DFT results

Ni3PdB2 (space group Pm) / r2SCAN meta-GGA (remark: doubtful: the cell and its end members may not have kept one structure) / mixing enthalpy with respect to Pnnm Pd2B and Pnnm Ni2B: 67.07 meV/atom